When Si diffusion by exchange with a vacancy in Au (No. 225) (substitutional on the Au site, paired with V_Au) is calculated with RPBE on r2SCAN geometries (remark: the same calculation in r2SCAN missed its lab check on differences between solutes), the activation energy of diffusion with equilibrium vacancies is 0.18 eV and the activation energy of diffusion at a fixed vacancy concentration is -0.11 eV. We ran HISS on Ca on Hf's site next to a vacancy of O in monoclinic HfO2 (P21/c) (on the O site with 3 Hf neighbours at a mean 2.08 Å, net spin 0 μB at charge +2 and 1 μB at charge +1, in a metastable form at charge +1) (remark: one charge is never the lowest (negative U); the host also self-traps holes; such values missed their lab check) and found that its vertical emission energy if radiative (hole capture at charge +1) is 3.24 eV and its vertical photoionization energy (hole release from charge +2) is 5.77 eV. When TiBr4* + SiI3* → TiBr3* + SiBrI3* on Si/Ti-terminated C54-phase TiSi2(131), indexed in the a < b < c setting is calculated with rev-vdW-DF2 (remark: a reactant or product has no intact minimum; further bonds break past the saddle), the Ti-Br distance in the transition state (breaking bond) is 3.81 Å, the Br-Si distance in the transition state (forming bond) is 3.31 Å, the magnitude of the transition state's imaginary frequency (rigid slab) is 47 cm-1, the net Bader charge on the adsorbate in the transition state is -1.31 e and the zero-point correction to the forward barrier is -0.01 eV. When S at the coincidence interface of Ru(0001) with TiN(001) (one solute atom per 1.01 nm², matched at 16:11 surface cells, rotated by 4.3°, TiN strained by 3.1% and -0.2%) is calculated with r²SCAN (remark: not checked against measurements; an idealized interface, with no sites tried inside the TiN), the segregation energy from a substitutional site in bulk Ru (negative if bound) (most stable site) is -2.49 eV. We ran HSE on a Ga vacancy defect neighboring the F interstitial in GaN (μ_tot(q = -1) = 1 μB, μ_tot(q = -2) = 0 μB) and found that its transition level above valence band (-1/-2) is 1.96 eV and its transition level below conduction band (-1/-2) is 1.25 eV. We ran LDA on 2L Al2Te3 (α-In2Se3 type, fourfold sides outward, AbBcA BaCcB) (registry given bottom first, anions in caps) (remark: not checked against measurements) and found that its valence band maximum relative to the vacuum above is -4.296 eV and its conduction band minimum relative to the vacuum above is -3.660 eV. When Li migration by the interstitial mechanism in NbC (Fm-3m) is calculated with r²SCAN, the Bader charge of Li (in the lowest state) is 0.76 e, the magnetic moment of Li (in the lowest state) is 0 μB, the relaxation volume (in the lowest state) is 8.2 Å³, the shortest Li-C distance (in the lowest state) is 1.92 Å and the shortest Li-Nb distance (in the lowest state) is 2.19 Å. We ran r2SCAN molecular dynamics on one impact of a neutral 15 eV Ar atom on H-Si(100)(2×1) with one Si-H bond on each dimer atom (0° incidence, aimed 0.1 Å from the midpoint of the widest opening between the uppermost atoms, line of flight 1.91 Å from a Si atom lying 1.2 Å beneath the top and 0.15 Å from another Si atom lying 2.5 Å beneath the top, T_slab = 0 K, depths below the topmost host atom (negative above)) (remark: one trajectory, not a mean) and found that its depth of the projectile (at 1.3 fs) is -2.79 Å, its depth of the projectile (at 8.9 fs) is -2.14 Å, its depth of the projectile (at 16.6 fs) is -1.49 Å, its depth of the projectile (at 24.3 fs) is -0.84 Å, its depth of the projectile (at 32.3 fs) is -0.19 Å and its depth of the projectile (at 41.5 fs) is 0.44 Å. We ran PBEsol ΔSCF on r2SCAN+rVV10 geometries on a C atom (in C7H9MgO3; bonded to H and 2 C; C-C 1.37 to 1.50 Å) of the adsorbed product of the step O-Mg(EtCp)* + O3 → O-Mg(EtCpO3)* (earlier: Mg(EtCp)2 binds at O-H and loses EtCp as EtCpH) on α-cristobalite SiO2 (101) with silanol number αOH = 4.9 nm⁻² (single silanols) (coverage = 0.61/nm2) (remark: its lab check passed, but had no case like this; the product may have lower forms) and found that its core-level C 1s binding energy (from the vacuum level of the adsorbate-free surface, calibrated to one measured line) is 289.10 eV. We ran HSE06 + transition-state theory with r2SCAN prefactors on F interstitial in amorphous In-Ga-O (In:Ga = 2:1) (averaged over sites) (remark: a learned potential made the glass; not checked against measurements; a lower hop is often missed; one hop doesn't show how mobile it is; leaves out hops that are too fast for the theory, which lowers the mean) and found that its log10 of the lowest-barrier hop's rate per second (charge -1, F moves to another place, at 100 °C) is -1.1, its log10 of the lowest-barrier hop's rate per second (charge -1, F moves to another place, at 250 °C) is 2.9 and its log10 of the lowest-barrier hop's rate per second (charge -1, F moves to another place, at 400 °C) is 5.1. We ran PBEsol at r2SCAN's lattice on an O-on-N substitution neighboring a Si-on-Al substitution in AlN (charge 0, Cs symmetry, local vibrational mode: the 2nd highest of 2, mostly of atoms other than the defect's O and Si, in a phonon gap) (remark: its lab check passed, but had no case like this) and found that its harmonic wavenumber is 588 cm-1. When the cleavage of the Ga–Sb bond by HBr in water for the GaCl2(H2O)-SbH2 cluster model of GaSb (1 M pre-complexed etchant, +3 explicit H2O, new metal-ligand bond forms first) is calculated with ωB97M-V/C-PCM//B3LYP-D4 (remark: this method missed its lab check; in ωB97M-V/SMD it lies below a neighboring minimum, so is no barrier from that side; the vibrations don't confirm a saddle; includes the metal's uptake of water; the metal may hold too few waters), the Gibbs energy of the third transition state relative to the separated reactants (Ga-Sb breaks, 25 °C) is 30.9 kJ/mol. When N2H4* → 2 NH2* at an Mo(110) surface covered beforehand by 2.3 (EtCp) per square nanometre (slab area 1.75 × 10⁻¹⁴ cm² per cell) is calculated with r2SCAN+rVV10//rev-vdW-DF2 (remark: the same calculation in rev-vdW-DF2 missed its lab check on clean surfaces' barriers; the clean surface's cell may differ in width), the energy of the transition state less that on the clean surface, both relative to the gas is 0.71 eV. When Re on Zn's site in wurtzite ZnO (P63mc) (net spin 1 μB at charge +4 and 2 μB at charge +3) is calculated with HISS (remark: an unsure charge correction; this method missed its lab check), the transition level above valence band (+4/+3) is 0.30 eV and the transition level below conduction band (+4/+3) is 3.16 eV. When a Cl-on-C substitution neighboring a P-on-Si substitution in 4H-SiC (minimum-energy configuration at every charge state) is calculated with HSE (remark: not checked against measurements), the transition level above valence band (+1/0) is 2.48 eV, the pressure coefficient of the transition level's height above the valence band (+1/0) is 6 meV/GPa and the pressure coefficient of the transition level's depth below the conduction band (+1/0) is -3 meV/GPa. We ran binary-encounter-Bethe (BEB) theory on G0W0 levels//ωB97X-D3(BJ) on gaseous GeCl3(acac) (name: (acetylacetonato)trichlorogermane) (remark: not checked against measurements) and found that its electron energy at the peak of the ionization cross section is 74 eV. We ran LAK on r2SCAN geometries on β-Ga2O3 (C2/m) with As on 4.17% of the Ga sites (1.6×10²¹ cm⁻³) (periodic array of neutral dopants, site beside 6 O, at the undoped r2SCAN lattice, site symmetry m, no spin-orbit coupling) (remark: not checked against measurements; another form is close in energy, and other methods may prefer it) and found that its theoretical mean energy of the impurity band in the gap (above the valence band edge) is 1.83 eV, its theoretical bottom of the impurity band in the gap (above the valence band edge) is 1.54 eV, its theoretical top of the impurity band in the gap (above the valence band edge) is 1.93 eV, its filling of the impurity band in the gap is 100 %, its share on As of the impurity band in the gap is 29 % and its share on As's neighbors of the impurity band in the gap is 57 %. When the Pd interstitial in Al2SbAs (No. 115) (alloy with ordered site occupancies) is calculated with DD-RSH-CAM (remark: a lower state may be missing; spin-orbit coupling matters here, and is left out; less sure for a partly filled d or f shell; this method missed its lab check), the transition level above valence band (+1/0) is 0.30 eV and the transition level below conduction band (+1/0) is 1.12 eV. We ran transition-state theory with Eckart tunneling on ωB97M-V//ωB97X-D3(BJ) on the gas-phase oxidative addition Ir(hfac)(CO)2 + HCl → IrH(hfac)Cl(CO)2 (hfac: hexafluoroacetylacetonate) (remark: this method missed its lab check on rates; may be far slower at low pressure) and found that its log10 of the rate constant in cm³ molecule⁻¹ s⁻¹ (100 °C, high-pressure limit) is -24.7, its log10 of the rate constant in cm³ molecule⁻¹ s⁻¹ (200 °C, high-pressure limit) is -22.2, its log10 of the rate constant in cm³ molecule⁻¹ s⁻¹ (300 °C, high-pressure limit) is -20.6 and its log10 of the rate constant in cm³ molecule⁻¹ s⁻¹ (400 °C, high-pressure limit) is -19.4. We ran r²SCAN on Mo diffusion by exchange with a vacancy in RhSi (No. 62) (substitutional on the Rh site, paired with a Rh vacancy, b < a < c setting) (remark: not checked against measurements) and found that its solute-vacancy binding energy (positive if they attract) is 0.25 eV. When the reaction HfCpNCl2* → HfCpCl2* + N* on Hf/N-terminated HfN(100) is calculated with r2SCAN+rVV10//rev-vdW-DF2 (remark: this method puts whole depositions too far uphill), the reaction energy (each species adsorbed separately) is 1.87 eV. When interstitial hydrogen near the interfaces of a Hf0.5Zr0.5O2/SiO2 bilayer dielectric on Si(001) (0.7 Å deep in amorphous SiO2, measured from interface 2, its first interface with Hf0.5Zr0.5O2, bonded to 1 O when charged +1, to 1 Si when charged -1) is calculated with r²SCAN (remark: one site in one model; shallow levels aren't counted; includes a wider rearrangement of the stack; its depth differs with its charge), the stable charge with the Fermi level at the VBM of Si is 1 e and the stable charge with the Fermi level at the CBM of Si is -1 e. When silicon nitride Si-N scission by HF2⁻ with NH4⁺ (aqueous, cluster model Si(NH2)F2-N(SiH3)2) (3 extra explicit H2O, [preassociated etchant] = 1 M, associative mechanism) is calculated with B3LYP-D4/C-PCM (remark: this method missed its lab check; probably overstates the barrier, as another protonated group would leave first; ωB97M-V's Si-N barriers are far below those from measured etch rates), the Gibbs energy rise at 25 °C (between the two points that set ωB97M-V's barrier) is 41.0 kJ/mol. When an O atom (neighbours Zn at 1.95 Å (which has 5 O), Zn at 2.00 Å (4 O), In at 2.11 Å (5 O), In at 2.28 Å (5 O); 3.44 Å from the defect) at an O vacancy holding one H (charge -1; as H on metal; the missing O was bonded to 1 In and 3 Zn; nearest metals Zn at 1.9 Å, Zn at 2.0 Å, Zn at 2.1 Å, In at 2.2 Å and Zn at 3.1 Å) in amorphous indium zinc oxide with an atomic In:Zn ratio of 1:3 is calculated with HSE06 ΔSCF on r2SCAN geometries (remark: not checked against measurements; a learned potential made the glass; it may ionize in a larger cell; metals trap two of the electrons, and in HSE06 such forms are almost never as stable as charge +1; without the cell's charged background, about 0.2 eV higher per unit of positive charge), the core-level O 1s binding-energy shift (relative to its element's mean in the defect-free film) is -0.47 eV.